First-principles data

Sc2CuAl (P4/mmm)
functional: r²SCAN
shear modulus: 50.0 GPa
Young's modulus: 126 GPa
Poisson ratio: 0.26
density: 4.11 g/cm³
hydrostatic bulk modulus: 87.7 GPa
universal anisotropy index: 1.2

Sr2Au4GaGe3 (P-4m2)
functional: r²SCAN
shear modulus: 28.5 GPa
Young's modulus: 76.4 GPa
Poisson ratio: 0.34
density: 9.71 g/cm³
hydrostatic bulk modulus: 79.8 GPa
universal anisotropy index: 0.40